Computed values

Calculations on V2Fe3Pt3 (C222) with SCAN+rVV10 (remark: doubtful: it includes the strain energy of another functional's geometry) yield a mixing energy relative to VPt3 and VFe3 in the I4/mmm structure of -226.0 meV per atom.